{"formula": "hydrogen interstitial near the interface of nitrided SiO2 on polar 4H-SiC surfaces", "case": "1.2 Å into the amorphous SiO2 from interface 2, the C face, (000-1), of 4H-SiC against nitrided SiO2, bonded to 1 N at charge +1, bonded to 1 O at charge -1", "xc": "HSE06", "remark": "one site in one model; a metastable level; the H stays a proton, with its electrons on the stack's own atoms; this method missed its lab check", "transition level above valence band of 4H-SiC (0/-1) [eV]": 1.85, "transition level below conduction band of 4H-SiC (0/-1) [eV]": 1.28, "transition level above valence band of amorphous SiO2 (0/-1) [eV]": 4.13, "transition level below conduction band of amorphous SiO2 (0/-1) [eV]": 3.34}